DFT results

Task: estimate the PBEsol result for a 6-atom W cluster on bare AlN(10-10) (lowest form found, unreacted with the surface) (remark: the same calculation in r2SCAN+rVV10 missed its lab check; a larger cell may hold a lower, longer shape; the flat form isn't level).
Answer: energy per atom to break the cluster up completely into isolated adatoms on the surface 2.66 eV, energy cost of splitting off one atom as an isolated adatom 3.49 eV, E_f/atom, referenced to the bulk metal 2.53 eV, cluster binding energy per atom with respect to atoms in vacuum (> 0 if bound) 6.62 eV, E_frag (4 + 2 atoms, fragments adsorbed) 4.02 eV and E_frag (3 + 3 atoms, fragments adsorbed) 3.75 eV

Q: What does r2SCAN+rVV10 give for a 6-atom Mo cluster on Ag(111) (lowest form found, unreacted with the surface) (remark: this method missed its lab check; rests on an intact structure that is metastable against reacting with the surface)?
A: The energy per atom to break the cluster up completely into isolated adatoms on the surface is 1.71 eV, the E_f/atom, referenced to the bulk metal is 2.33 eV, the cluster binding energy per atom with respect to atoms in vacuum (> 0 if bound) is 3.66 eV, the E_frag (4 + 2 atoms, fragments adsorbed) is 2.04 eV and the E_frag (3 + 3 atoms, fragments adsorbed) is 2.55 eV.

Q: What does r2SCAN+rVV10 give for 3-atom Au nucleus on a substrate-free MoS2 monolayer with one S vacancy for every 16 top S sites (lowest form found, unreacted with the surface) (remark: this method missed its lab check; each separated part has a vacancy of its own)?
A: The energy per atom to break the cluster up completely into isolated adatoms on the surface is -0.46 eV and the energy cost of splitting off one atom as an isolated adatom is -0.54 eV.

Q: What does RPBE give for a cluster of 4 Ag atoms on the bare TiN(100) surface (lowest form found, unreacted with the surface) (remark: the same calculation in r2SCAN+rVV10 missed its lab check; a larger cell may hold a lower, longer shape)?
A: The energy per atom to break the cluster up completely into isolated adatoms on the surface is 0.32 eV, the energy cost of splitting off one atom as an isolated adatom is 0.35 eV, the E_f/atom, referenced to the bulk metal is 0.74 eV, the cluster binding energy per atom with respect to atoms in vacuum (> 0 if bound) is 1.27 eV and the E_frag (2 + 2 atoms, fragments adsorbed) is 0.84 eV.

Task: estimate the RPBE result for a 3-atom Cu cluster on bare ZrN(100) (lowest form found, unreacted with the surface) (remark: the same calculation in r2SCAN+rVV10 missed its lab check).
Answer: energy per atom to break the cluster up completely into isolated adatoms on the surface 0.27 eV, energy cost of splitting off one atom as an isolated adatom 0.62 eV, E_f/atom, referenced to the bulk metal 0.96 eV and cluster binding energy per atom with respect to atoms in vacuum (> 0 if bound) 2.08 eV

Task: estimate the HSE06+D3(BJ)//r2SCAN+rVV10 result for Ta_2 on clean α-Al2O3(0001) (lowest form found, unreacted with the surface) (remark: the same calculation in r2SCAN+rVV10 missed its lab check).
Answer: energy per atom to break the cluster up completely into isolated adatoms on the surface 0.86 eV, energy cost of splitting off one atom as an isolated adatom 1.71 eV and cluster binding energy per atom with respect to atoms in vacuum (> 0 if bound) 4.52 eV

Q: What does r2SCAN+rVV10 give for a cluster of 5 Ag atoms on the bare TiC(100) surface (lowest form found, unreacted with the surface) (remark: this method missed its lab check)?
A: The energy per atom to break the cluster up completely into isolated adatoms on the surface is 0.59 eV, the energy cost of splitting off one atom as an isolated adatom is 0.80 eV, the E_f/atom, referenced to the bulk metal is 0.76 eV, the cluster binding energy per atom with respect to atoms in vacuum (> 0 if bound) is 2.41 eV and the E_frag (3 + 2 atoms, fragments adsorbed) is 1.00 eV.

Task: estimate the rev-vdW-DF2 result for Nb_6 cluster supported on a WSe2 monolayer (lowest form found, unreacted with the surface) (remark: the same calculation in r2SCAN+rVV10 missed its lab check).
Answer: energy per atom to break the cluster up completely into isolated adatoms on the surface 2.95 eV, energy cost of splitting off one atom as an isolated adatom 3.78 eV, E_f/atom, referenced to the bulk metal 2.41 eV, E_frag (4 + 2 atoms, fragments adsorbed) 5.12 eV and E_frag (3 + 3 atoms, fragments adsorbed) 5.01 eV

Task: estimate the HSE06+D3(BJ)//r2SCAN+rVV10 result for Al_2 on Si(111):CH3, one CH3 per outermost Si atom (lowest form found, unreacted with the surface) (remark: the same calculation in r2SCAN+rVV10 missed its lab check).
Answer: energy per atom to break the cluster up completely into isolated adatoms on the surface 0.74 eV, energy cost of splitting off one atom as an isolated adatom 1.49 eV and cluster binding energy per atom with respect to atoms in vacuum (> 0 if bound) 1.10 eV

Task: estimate the PBEsol result for Cu_n (n = 4) on an α-cristobalite SiO2(101) slab carrying 4.9 surface Si-CH3 units per nm² (lowest form found, unreacted with the surface) (remark: the same calculation in r2SCAN+rVV10 missed its lab check).
Answer: energy per atom to break the cluster up completely into isolated adatoms on the surface 1.67 eV, energy cost of splitting off one atom as an isolated adatom 2.58 eV, E_f/atom, referenced to the bulk metal 2.06 eV, cluster binding energy per atom with respect to atoms in vacuum (> 0 if bound) 2.02 eV and E_frag (2 + 2 atoms, fragments adsorbed) 1.54 eV

Q: What does HSE06+D3(BJ)//r2SCAN+rVV10 give for a 4-atom Rh cluster on bare GaN(10-10) (lowest form found, unreacted with the surface) (remark: the same calculation in r2SCAN+rVV10 missed its lab check; a larger cell may hold a lower, longer shape)?
A: The energy per atom to break the cluster up completely into isolated adatoms on the surface is 0.66 eV, the cluster binding energy per atom with respect to atoms in vacuum (> 0 if bound) is 3.50 eV and the E_frag (2 + 2 atoms, fragments adsorbed) is 0.36 eV.

Task: estimate the RPBE result for a cluster of 5 Co atoms on the bare RuO2(110) surface (lowest form found, unreacted with the surface) (remark: the same calculation in r2SCAN+rVV10 missed its lab check; the slab's magnetism may be an artefact).
Answer: energy per atom to break the cluster up completely into isolated adatoms on the surface 0.45 eV, energy cost of splitting off one atom as an isolated adatom 0.76 eV, E_f/atom, referenced to the bulk metal 0.94 eV and cluster binding energy per atom with respect to atoms in vacuum (> 0 if bound) 3.42 eV

Q: What does rev-vdW-DF2 give for a 5-atom W cluster on the β-Si3N4(10-10) surface terminated by 4.5 NH2 and 4.5 NH per nm² (lowest form found, unreacted with the surface) (remark: the same calculation in r2SCAN+rVV10 missed its lab check; may include a change of the surface itself; rests on an intact structure that is metastable against reacting with the surface)?
A: The energy per atom to break the cluster up completely into isolated adatoms on the surface is 4.29 eV and the energy cost of splitting off one atom as an isolated adatom is 6.10 eV.

Q: What does r2SCAN+rVV10 give for 2-atom Bi cluster on the Co(0001) surface (lowest form found, unreacted with the surface) (remark: this method missed its lab check)?
A: The energy per atom to break the cluster up completely into isolated adatoms on the surface is 0.09 eV, the energy cost of splitting off one atom as an isolated adatom is 0.18 eV and the cluster binding energy per atom with respect to atoms in vacuum (> 0 if bound) is 3.66 eV.

Q: What does RPBE give for a cluster of 5 Ta atoms on the bare TaC(100) surface (lowest form found, unreacted with the surface) (remark: the same calculation in r2SCAN+rVV10 missed its lab check)?
A: The energy per atom to break the cluster up completely into isolated adatoms on the surface is 1.65 eV, the energy cost of splitting off one atom as an isolated adatom is 1.40 eV, the E_f/atom, referenced to the bulk metal is 1.34 eV and the cluster binding energy per atom with respect to atoms in vacuum (> 0 if bound) is 6.14 eV.

Q: What does r2SCAN+rVV10 give for 5-atom Co cluster on the Ir(111) surface (lowest form found, unreacted with the surface) (remark: this method missed its lab check)?
A: The energy per atom to break the cluster up completely into isolated adatoms on the surface is 0.32 eV, the energy cost of splitting off one atom as an isolated adatom is 0.59 eV, the cluster binding energy per atom with respect to atoms in vacuum (> 0 if bound) is 4.40 eV and the E_frag (3 + 2 atoms, fragments adsorbed) is 0.83 eV.

Q: What does r2SCAN+rVV10 give for a 2-atom Rh cluster on monolayer WS2 (lowest form found, unreacted with the surface) (remark: this method missed its lab check)?
A: The energy per atom to break the cluster up completely into isolated adatoms on the surface is 0.35 eV, the energy cost of splitting off one atom as an isolated adatom is 0.69 eV, the E_f/atom, referenced to the bulk metal is 2.77 eV and the cluster binding energy per atom with respect to atoms in vacuum (> 0 if bound) is 3.02 eV.

Q: What does HSE06+D3(BJ)//r2SCAN+rVV10 give for a 4-atom Pt cluster on bare wurtzite ZnO(10-10) (lowest form found, unreacted with the surface) (remark: the same calculation in r2SCAN+rVV10 missed its lab check; rests on an intact structure that is metastable against reacting with the surface)?
A: The energy per atom to break the cluster up completely into isolated adatoms on the surface is 1.11 eV, the cluster binding energy per atom with respect to atoms in vacuum (> 0 if bound) is 3.88 eV and the E_frag (2 + 2 atoms, fragments adsorbed) is 2.42 eV.

Q: What does rev-vdW-DF2 give for a cluster of 3 Ni atoms on the bare MgO(100) surface (lowest form found, unreacted with the surface) (remark: the same calculation in r2SCAN+rVV10 missed its lab check)?
A: The energy per atom to break the cluster up completely into isolated adatoms on the surface is 0.94 eV, the energy cost of splitting off one atom as an isolated adatom is 1.68 eV and the E_f/atom, referenced to the bulk metal is 2.13 eV.

Q: What does r2SCAN+rVV10 give for 2-atom In cluster on the Ru(0001) surface (lowest form found, unreacted with the surface) (remark: this method missed its lab check; the program warned about an electronic state)?
A: The energy per atom to break the cluster up completely into isolated adatoms on the surface is 0.03 eV, the energy cost of splitting off one atom as an isolated adatom is 0.05 eV and the cluster binding energy per atom with respect to atoms in vacuum (> 0 if bound) is 3.55 eV.

Q: What does r2SCAN+rVV10 give for a 6-atom Ni cluster on monolayer h-BN (lowest form found, unreacted with the surface) (remark: this method missed its lab check)?
A: The energy per atom to break the cluster up completely into isolated adatoms on the surface is 2.03 eV, the energy cost of splitting off one atom as an isolated adatom is 2.68 eV, the E_f/atom, referenced to the bulk metal is 2.17 eV, the cluster binding energy per atom with respect to atoms in vacuum (> 0 if bound) is 2.68 eV, the E_frag (4 + 2 atoms, fragments adsorbed) is 3.20 eV and the E_frag (3 + 3 atoms, fragments adsorbed) is 3.28 eV.

Q: What does PBEsol give for 3-atom Ir cluster on the Al(111) surface (lowest form found, including any reaction with the surface) (remark: the same calculation in r2SCAN+rVV10 missed its lab check; may include a change of the surface itself; it reacts with the surface, and a lower structure may well be missing)?
A: The energy per atom to break the cluster up completely into isolated adatoms on the surface is 1.79 eV, the E_f/atom, referenced to the bulk metal is -0.97 eV and the cluster binding energy per atom with respect to atoms in vacuum (> 0 if bound) is 9.35 eV.

Task: estimate the RPBE result for 3-atom Ta cluster on the Ti(0001) surface (lowest form found, unreacted with the surface) (remark: the same calculation in r2SCAN+rVV10 missed its lab check; the slab's magnetism may be an artefact).
Answer: energy per atom to break the cluster up completely into isolated adatoms on the surface 0.99 eV, energy cost of splitting off one atom as an isolated adatom 2.03 eV, E_f/atom, referenced to the bulk metal 0.96 eV and cluster binding energy per atom with respect to atoms in vacuum (> 0 if bound) 6.51 eV

Q: What does PBEsol give for 6-atom Ti cluster on the Cu(100) surface (lowest form found, unreacted with the surface) (remark: the same calculation in r2SCAN+rVV10 missed its lab check; a larger cell may hold a lower, longer shape; rests on an intact structure that is metastable against reacting with the surface; its magnetic state differs between methods)?
A: The energy per atom to break the cluster up completely into isolated adatoms on the surface is 0.85 eV, the energy cost of splitting off one atom as an isolated adatom is 1.02 eV, the E_f/atom, referenced to the bulk metal is 0.84 eV, the cluster binding energy per atom with respect to atoms in vacuum (> 0 if bound) is 4.98 eV, the E_frag (4 + 2 atoms, fragments adsorbed) is 0.99 eV and the E_frag (3 + 3 atoms, fragments adsorbed) is 0.96 eV.

Q: What does r2SCAN+rVV10 give for a 5-atom Cu nanocluster on a single-layer 1T-HfS2 nanosheet (lowest form found, unreacted with the surface) (remark: this method missed its lab check)?
A: The energy per atom to break the cluster up completely into isolated adatoms on the surface is -0.21 eV, the energy cost of splitting off one atom as an isolated adatom is -0.20 eV, the E_f/atom, referenced to the bulk metal is 1.42 eV, the cluster binding energy per atom with respect to atoms in vacuum (> 0 if bound) is 2.71 eV and the E_frag (3 + 2 atoms, fragments adsorbed) is 0.58 eV.

Task: estimate the r2SCAN+rVV10 result for a 4-atom W cluster on Mo(110) (lowest form found, unreacted with the surface) (remark: this method missed its lab check).
Answer: energy per atom to break the cluster up completely into isolated adatoms on the surface 0.59 eV, energy cost of splitting off one atom as an isolated adatom 1.24 eV, E_f/atom, referenced to the bulk metal 1.26 eV, cluster binding energy per atom with respect to atoms in vacuum (> 0 if bound) 7.09 eV and E_frag (2 + 2 atoms, fragments adsorbed) 1.37 eV

Q: What does PBEsol give for the clean W-terminated WC(0001) surface with an adsorbed Ir_2 cluster (lowest form found, unreacted with the surface) (remark: the same calculation in r2SCAN+rVV10 missed its lab check)?
A: The energy per atom to break the cluster up completely into isolated adatoms on the surface is 0.02 eV, the energy cost of splitting off one atom as an isolated adatom is 0.03 eV, the E_f/atom, referenced to the bulk metal is 0.25 eV and the cluster binding energy per atom with respect to atoms in vacuum (> 0 if bound) is 8.13 eV.

Q: What does r2SCAN+rVV10 give for a 4-atom Ru cluster on Ta(110) (lowest form found, unreacted with the surface) (remark: this method missed its lab check)?
A: The energy per atom to break the cluster up completely into isolated adatoms on the surface is -0.12 eV, the energy cost of splitting off one atom as an isolated adatom is -0.07 eV, the E_f/atom, referenced to the bulk metal is -0.12 eV, the cluster binding energy per atom with respect to atoms in vacuum (> 0 if bound) is 6.79 eV and the E_frag (2 + 2 atoms, fragments adsorbed) is 0.05 eV.

Q: What does RPBE give for Mo 5-atom cluster on the bare (001) face of tetragonal W2N (β-Mo2N-type) (lowest form found, unreacted with the surface) (remark: the same calculation in r2SCAN+rVV10 missed its lab check; rests on an intact structure that is metastable against reacting with the surface; the surface is metastable, as it has a lower form)?
A: The energy per atom to break the cluster up completely into isolated adatoms on the surface is 0.70 eV, the energy cost of splitting off one atom as an isolated adatom is 0.80 eV, the E_f/atom, referenced to the bulk metal is 1.13 eV, the cluster binding energy per atom with respect to atoms in vacuum (> 0 if bound) is 4.52 eV and the E_frag (3 + 2 atoms, fragments adsorbed) is 1.67 eV.

Task: estimate the HSE06+D3(BJ)//r2SCAN+rVV10 result for the Ir_n cluster (n = 2) on a 4H-SiC(0001) slab with all top Si atoms singly H-terminated (lowest form found, including any reaction with the surface) (remark: the same calculation in r2SCAN+rVV10 missed its lab check; it reacts with the surface, and a lower structure may well be missing).
Answer: energy per atom to break the cluster up completely into isolated adatoms on the surface 0.60 eV and cluster binding energy per atom with respect to atoms in vacuum (> 0 if bound) 5.20 eV

Q: What does r2SCAN+rVV10 give for 5-atom Ru cluster on the W(110) surface (lowest form found, unreacted with the surface) (remark: this method missed its lab check)?
A: The energy per atom to break the cluster up completely into isolated adatoms on the surface is 0.04 eV, the energy cost of splitting off one atom as an isolated adatom is 0.03 eV, the E_f/atom, referenced to the bulk metal is 0.02 eV, the cluster binding energy per atom with respect to atoms in vacuum (> 0 if bound) is 6.65 eV and the E_frag (3 + 2 atoms, fragments adsorbed) is 0.27 eV.

Task: estimate the r2SCAN+rVV10 result for a cluster of 6 Mo atoms on graphene (lowest form found, unreacted with the surface) (remark: this method missed its lab check; the program warned about an electronic state).
Answer: energy per atom to break the cluster up completely into isolated adatoms on the surface 2.68 eV, energy cost of splitting off one atom as an isolated adatom 3.74 eV, E_f/atom, referenced to the bulk metal 3.02 eV, cluster binding energy per atom with respect to atoms in vacuum (> 0 if bound) 2.97 eV, E_frag (4 + 2 atoms, fragments adsorbed) 4.72 eV and E_frag (3 + 3 atoms, fragments adsorbed) 5.66 eV